PBE0@PBE predicts that cubic PZO has a calculated Eg (direct) of 4.178 eV.
GLLB-SC predicts that delafossite-type copper tantalum nitride (ε_biax = +1.6% in the (10-10) plane, all other strains zero) has a directionally averaged hole effective mass (harmonic mean) of 0.420 m₀.